{"compound": "Ba2PtAuAs2", "space_group": "P-6m2", "system": "(11-20) in-plane biaxial strain of +1.5%, no out-of-plane cell relaxation", "method": "DFT-PBE", "remark": "doubtful", "E(ε) − E(0) [meV per atom]": 4.601}
{"compound": "NaPbFe2F9", "space_group": "C2/c", "method": "PBE+U", "net magnetization [Bohr magnetons per atom]": 0.00}
{"compound": "GaAl2Sb2As", "space_group": "Imm2", "method": "DFT-PBE", "incompressibility [GPa]": 52}
{"compound": "Pb2HfTiO6", "space_group": "R3m", "method": "DFT-r2SCAN", "remark": "doubtful: it includes the strain energy of another functional's geometry", "total-energy difference E − E_P4/mmm [meV per atom]": -34.19}